* Pca2₁ HfO₂ with 6.25% Gd on cation sites, compensated by vacancies on 1.56% of O sites, (001) epitaxial film, +1% biaxial strain, alloy modeled by one Hf₃₀Gd₂O₆₃ SQS, polarization reversal of 32 formula units along the lowest path found without constraints: HSE06 on r²SCAN+rVV10 geometries (remark: 4f levels left out) computed band gap (at the transition state) 5.3 eV
* Pca2₁ ZrO₂ with 12.5% La on cation sites, compensated by vacancies on 3.12% of O sites, epitaxially strained to the (001) plane of the polar phase at 0% biaxial strain, in its own lowest-energy orientation, single Zr₂₈La₄O₆₂ SQS: PBEsol (remark: not checked against measurements; the best-oriented polar phase is strongly distorted) computed band gap (counting any defect levels) 3.6 eV
* Pca2₁ HfO₂ with 12.5% Al on cation sites, compensated by vacancies on 3.12% of O sites, epitaxially strained to the (001) plane of the polar phase at 0% biaxial strain, in its own lowest-energy orientation, single Hf₂₈Al₄O₆₂ SQS: PBEsol (remark: not checked against measurements) computed band gap (counting any defect levels) 3.9 eV
* Mg/Sn co-substituted wurtzite GaN with cation-site fractions of 12.5% Mg and 12.5% Sn, zero stress, single Ga₃₆Mg₆Sn₆N₄₈ SQS, homogeneous polarization switching via the nonpolar h-BN-like phase: HSE06 on r²SCAN+rVV10 geometries computed band gap (at the transition state) 1.9 eV
* HfO₂ in the polar orthorhombic phase (space group Pca2_1, No. 29) with uncompensated V_O on 3.12% of O sites, epitaxially constrained to the polar phase's 0% biaxially strained (111) plane, in its own most stable orientation, Hf₃₂O₆₂ cell: r2SCAN (remark: not checked against measurements) computed band gap (counting any defect levels) 1.6 eV
* Pca2₁ HfO₂ with 6.25% Y on cation sites, compensated by vacancies on 1.56% of O sites, (001) layer under equibiaxial strain of +1%, one Hf₃₀Y₂O₆₃ special quasi-random cell, domain-wall-free switching with interchange of spacer and polar sublayers: HSE06 on r²SCAN+rVV10 geometries computed band gap (at the transition state) 5.0 eV
* perovskite SrTiO₃:Nd,Al (1 Nd_Sr + 1 Al_Ti per 8 f.u.), one special quasirandom structure, stress-free, space group P1: HSE06 on r²SCAN+rVV10 geometries (remark: not checked against measurements; 4f levels left out) computed band gap 3.5 eV
* rutile TiO₂–ZrO₂ with (101) superlattice ordering, 3/1 cation-plane stacking, zero stress, P21/c symmetry: DD-PBE0 on r²SCAN+rVV10 geometries (remark: not checked against measurements; the rutile cell can't hold a distortion that may lower it) computed band gap 3.3 eV
* Ca/Sn co-substituted wurtzite GaN with cation-site fractions of 25% Ca and 25% Sn, zero stress, single Ga₂₄Ca₁₂Sn₁₂N₄₈ SQS, homogeneous polarization switching via the nonpolar h-BN-like phase: HSE06 on r²SCAN+rVV10 geometries computed band gap (at the transition state) 1.0 eV
* perovskite CaTiO3 with 1 Bi for Ca and 1 Sc for Ti in 8 formula units, one quasi-random cell, stress-free, space group P1: r²SCAN+rVV10 (remark: not checked against measurements) computed band gap 2.5 eV
* rutile-phase TiO₂ doped substitutionally with 1 Y in place of Ti and interstitially with 1 Li per 16 formula units, stress-free P1 structure, lowest-energy arrangement identified: HSE06 on r²SCAN+rVV10 geometries (remark: not checked against measurements; the rutile cell can't hold a distortion that may lower it) computed band gap 3.6 eV
* ZrO₂ in the polar orthorhombic phase (space group Pca2_1, No. 29) with uncompensated V_O on 1.56% of O sites, epitaxially constrained to the polar phase's +2% biaxially strained (111) plane, in its own most stable orientation, Zr₃₂O₆₃ cell: LDA (remark: not checked against measurements) computed band gap (counting any defect levels) 1.2 eV
* monoclinic (P21/c) ZrO2, clamped to the polar phase's (101) plane at -3% biaxial strain, in its own lowest orientation: r²SCAN+rVV10 (remark: not checked against measurements; the monoclinic phase is strongly distorted) computed band gap 4.7 eV
* planar-constrained hexagonal h-AlN doped with Si on 6.25% of cation sites and charge-balanced by 2.08% cation vacancies, pinned to the wurtzite polymorph's (0001) surface mesh, biaxial in-plane strain of +2%, cation disorder from a single Al₄₄Si₃N₄₈ SQS: LDA (remark: the same calculation in HSE06 missed its lab check) computed band gap (counting any defect levels) 3.5 eV
* Pca2₁ Hf₀.₅Zr₀.₅O₂ with 6.25% Mg on cation sites, compensated by vacancies on 3.12% of O sites, (001) film, +2% biaxial strain, Hf₁₅Zr₁₅Mg₂O₆₂ SQS cell, homogeneous polarization switching via Pbcm with O crossing the cation planes: HSE06 on r²SCAN+rVV10 geometries computed band gap (at the transition state) 4.7 eV
* polar orthorhombic (Pca21) ZrO2 with Na on 6.25% of the cation sites and compensating vacancies on 4.69% of the O sites, stress-free, one quasi-random Zr30Na2O61 cell: HSE06 on r²SCAN+rVV10 geometries (remark: not checked against measurements) computed band gap (counting any defect levels) 5.2 eV
* wurtzite-type MgO supercell (16 f.u.) with 4 Zn substituting for Mg, one special quasirandom structure, stress-free, space group P1: HSE06 on r²SCAN+rVV10 geometries (remark: not checked against measurements; the wurtzite cell's phonons weren't tested) computed band gap 4.4 eV
* antipolar o-Hf₀.₅Zr₀.₅O₂ (Pbca) with 3.12% Ba cation substitution compensated by 1.56% vacancies on the O sublattice, epitaxially strained to the (111) plane of the polar phase at +1% biaxial strain, in its own lowest-energy orientation, single Zr₁₆Hf₁₅BaO₆₃ SQS: HSE06 on r²SCAN+rVV10 geometries (remark: not checked against measurements) computed band gap (counting any defect levels) 5.5 eV
* monoclinic HfO₂ (P21/c) alloyed with Ca and Ta at 6.25% and 12.5% of the metal sites, respectively, fully relaxed, single Hf₂₆Ta₄Ca₂O₆₄ SQS: PBEsol (remark: not checked against measurements) computed band gap (counting any defect levels) 3.6 eV
* antipolar o-Hf₀.₅Zr₀.₅O₂ (Pbca) with 6.25% Ag cation substitution compensated by 4.69% vacancies on the O sublattice, fully relaxed, single Hf₁₅Zr₁₅Ag₂O₆₁ SQS: HSE06 on r²SCAN+rVV10 geometries (remark: not checked against measurements) computed band gap (counting any defect levels) 4.0 eV
* wurtzite-structure ZnS with 4.17% of its cation sites occupied by Ca, fully relaxed, single Zn₄₆Ca₂S₄₈ SQS: LDA (remark: the same calculation in HSE06 missed its lab check) computed band gap (counting any defect levels) 2.2 eV
* Sr₄Hf₃O₁₀ in the Ruddlesden-Popper structure, P21/c phase, (001) film, biaxial strain of -2%: LDA (remark: not checked against measurements; the Ruddlesden-Popper cell can't hold tilts that may lower it) computed band gap 4.2 eV
* bilayer of WSiGeN4 (N-Si-N-W-N-Ge-N from the bottom) on MoSi2N4 in AbBcBbA BaAcAaB stacking, stacking sequence read from the bottom up, capital letters denote anions, lattice-matched by strain: rev-vdW-DF2 (remark: not checked against measurements) computed band gap 1.3 eV
* wurtzite GaN with Ca on 8.33% of the cation sites and Zr on 8.33% of the cation sites, (0001) film at +2% biaxial strain, one quasi-random Ga40Ca4Zr4N48 cell, uniform polarization reversal through the layered hexagonal structure: HSE06 on r²SCAN+rVV10 geometries computed band gap (at the transition state) 2.5 eV
* Y-doped layered hexagonal Al₀.₆₇Sc₀.₃₃N (16.7% of cation sites, layers held flat), pinned to the wurtzite polymorph's (0001) surface mesh, biaxial in-plane strain of +3%, cation disorder from a single Al₂₄Sc₁₆Y₈N₄₈ SQS: HSE06 on r²SCAN+rVV10 geometries (remark: this method missed its lab check) computed band gap (counting any defect levels) 2.1 eV
* antipolar o-ZrO₂ (Pbca) with 12.5% Gd cation substitution compensated by 3.12% vacancies on the O sublattice, epitaxially strained to the (001) plane of the polar phase at +2% biaxial strain, in its own lowest-energy orientation, single Zr₂₈Gd₄O₆₂ SQS: HSE06 on r²SCAN+rVV10 geometries (remark: not checked against measurements; 4f levels left out) computed band gap (counting any defect levels) 5.2 eV
* Pca2₁ ZrO₂ with 6.25% Nd on cation sites, compensated by vacancies on 1.56% of O sites, (111) epitaxial film, -2% biaxial strain, alloy modeled by one Zr₃₀Nd₂O₆₃ SQS, polarization reversal of 32 formula units along the lowest path found without constraints: HSE06 on r²SCAN+rVV10 geometries (remark: 4f levels left out) computed band gap (at the transition state) 5.0 eV
* Ca/Ti co-substituted AlN in the layered hexagonal phase, kept flat, with cation-site fractions of 16.7% and 16.7%, respectively, pinned to the wurtzite polymorph's (0001) surface mesh, biaxial in-plane strain of +3%, cation disorder from a single Al₃₂Ca₈Ti₈N₄₈ SQS: HSE06 on r²SCAN+rVV10 geometries (remark: this method missed its lab check) computed band gap (counting any defect levels) 1.5 eV
* Li/Sc co-substituted ZnO in the layered hexagonal phase, kept flat, with cation-site fractions of 8.33% and 8.33%, respectively, fully relaxed, single Zn₄₀Li₄Sc₄O₄₈ SQS: LDA (remark: the same calculation in HSE06 missed its lab check) computed band gap (counting any defect levels) 1.1 eV
* monolayer GaSe-type InS on a polar monolayer of α-In2Se3-type Ga2Se3, 1×1 on 1×1 cells, the polar layer strained to fit, the polar layer's dipole towards GaSe-type InS, which lies on its fourfold side: rev-vdW-DF2 (remark: not checked against measurements) computed band gap 0.4 eV
* AbC BaC-stacked antiparallel heterobilayer of CdCl₂ on SnSe₂, stacking sequence read from the bottom up, capital letters denote anions, lattice-matched by strain: rev-vdW-DF2 (remark: not checked against measurements) computed band gap 0.7 eV
* anatase TiO₂:In,Ta (1 In and 1 Ta at Ti sites, 16-formula-unit cell), energetically preferred among the configurations studied, mechanically free, space group No. 25 (Pmm2): LDA (remark: not checked against measurements) computed band gap 2.1 eV